| compound | case | method | remark | reaction enthalpy at 298 K [eV] |
|---|---|---|---|---|
| the reaction Ru(CO)5(g) + 5 O3(g) → Ru(s) + 5 CO2(g) + 5 O2(g) | - | ωB97M-V with measured sublimation enthalpies | this method missed its lab check | -22.50 |
| the reaction MoO2(acac)2(g) + CH3CH(CH3)OH(g) → Mo(s) + CH3C(CH3)O(g) + 4 CH3CHO(g) + 2 CO(g) | acac: acetylacetonate | CCSD(T) with measured sublimation enthalpies | - | 3.94 |